DFT results

| compound | symmetry | functional | γ [mJ/(mol K²)] |
|---|---|---|---|
| LiRh₂P | Fm3̄m, #225 | PBEsol with the coupling to phonons | 3.79 |
| LaY | R3̄m, #166 | PBEsol with the coupling to phonons | 13.79 |
| Nb₂BAs | P6₃/mmc, #194 | PBEsol with the coupling to phonons | 3.73 |
| Tc₂BeSi₂ | I4/mmm, #139 | PBEsol with the coupling to phonons | 28.32 |
| ThSi2-type YSi₂ | I4₁/amd, #141 | PBEsol with the coupling to phonons | 5.13 |
| TiCuSn | P6₃mc, #186 | PBEsol with the coupling to phonons | 4.39 |
| Hg6In5 | P4/mmm | PBEsol with the coupling to phonons | 32.55 |
| La₃Lu | I4/mmm, #139 | PBEsol with the coupling to phonons | 33.54 |